Computed values

Task: estimate the DFT-HSE06 result for pyrochlore lanthanum stannate.
Answer: volume 13.9 Å³ per atom

Task: estimate the r2SCAN+D4 result for (BF3)(SOClF)(CF4)2 (P1).
Answer: energy of formation -2.03 eV per atom

Q: What does PBE0 give for Sr2SF2 (P-3m1)?
A: The net moment is 0.00 μB per atom.

Task: estimate the r2SCAN+U result for LiNiSbO4 (Pmc21).
Answer: volume 10.6 Å³ per atom

Q: What does DFT-r2SCAN give for RbB2AsO6(0001) (R-3) (remark: may be polar)?
A: The surface energy is 1.21 J/m².

Task: estimate the DFT-r2SCAN result for K6SrI8 (Fm-3m).
Answer: density 3.13 g/cm³, energy above competing phases 1 meV/atom and cohesive energy 2.89 eV/atom

Task: estimate the SCAN result for SrLaTiO4 (I4mm).
Answer: largest atomic moment 0.53 μB, magnetisation 0.00 T, size of the spin polarisation at Fermi level 0.00 % and lead of parallel spins over the best other order -8 meV per magnetic atom

Q: What does r2SCAN+U give for CuMgPt2O6 (Cmmm) (temperature: 300)?
A: The share of the heat-carrying phonons' scattering that is by four-phonon collisions at 300 K by the Boltzmann equation in r2SCAN+U is 9.6 % and the free path beyond which half of the heat is carried at 300 K by the Boltzmann equation in r2SCAN+U is 98.3 nm.

Q: What does DFT-r2SCAN give for Sc4TiN4 (I4/m)?
A: The phonon-limited resistivity at 300 K along the best direction in r2SCAN, with any correction for spin-orbit coupling is 26.16 μΩ cm.

Q: What does DFT-PBEsol give for tantalum disilicide (TaSi2) (I4/mmm)?
A: The net moment is 0.00 μB per atom.

Q: What does DFT-r2SCAN give for ordered BeGe0.5Si0.5N2 (Pmn21) (temperature: 300)?
A: The lattice thermal conductivity along c at 300 K by the Boltzmann equation in r2SCAN is 81.55 W/(m K).

Q: What does DFT-r2SCAN give for CoNi3H6(112) (P1)?
A: The surface energy is 0.98 J/m².

Q: What does r2SCAN+rVV10 give for 3R-molybdenum(IV) telluride (R3m)?
A: The density is 7.53 g/cm³, the energy above competing phases is -75 meV/atom and the cohesive energy is 3.97 eV/atom.
In the lab, MoTe2 (P63/mmc) shows a cohesive energy of 4.05 eV per atom (heats of formation). In the lab, MoTe2 (hexagonal, P63/mmc) shows a density of 7.7 g/cm³ (298 K).

Q: What does MPB, on r2SCAN with the gap of HSE06 give for SrLaNb2O3N3 (Pm)?
A: The least pitch of two waveguides at 633 nm is 571 nm.

Task: estimate the Boltzmann equation in r2SCAN result for LuOSe (C2/m) (temperature: 300).
Answer: mean lattice thermal conductivity in r2SCAN at 300 K 8.4 W/(m K), lattice thermal conductivity in its worst direction at 300 K by the Boltzmann equation in r2SCAN 7.44 W/(m K), ratio of the best direction's lattice thermal conductivity to the worst's at 300 K by the Boltzmann equation in r2SCAN 1.27, mean width of the phonons, as a share of their frequency, at 300 K by the Boltzmann equation in r2SCAN 1.34 % and share of the lattice thermal conductivity that is tunnelling between modes at 300 K by the Boltzmann equation in r2SCAN 1.62 %

Q: What does r2SCAN+U give for NaMoO2 (P63mc)?
A: The volume is 11.8 Å³ per atom.